At the DFT (PBEsol) level, Na2LaSbTe4 [P2/m] shows a Debye characteristic temperature from elastic data of 182.2 K.